RuCs₂Cl₄Br₂ (#139)
functional: LDA
volume: 27.3 Å³ per atom